## MgLaCuP2 (P3m1), on the lattice of MgYCuP2
AM05 results
computed electronic band gap: 0.35 eV

## TaAs2 (P-1)
DFT-LDA results
computed electronic band gap: 0.00 eV